PBE0-D3(BJ) run on the gas-phase reaction HfCl3(NEtMe) → HfCl2(NEtMe) + Cl finished: Hf-Cl bond length to the leaving ligand in the reactant = 2.336 Å, overall Wiberg-Mayer bond order between the leaving ligand and the rest of the complex = 0.97, relaxed bond stiffness (inverse compliance) of the bond being cleaved = 233 N/m, q_Bader(LG), reactant (LG = leaving group) = -0.65 e, electronic dissociation energy to frozen fragments = 539 kJ/mol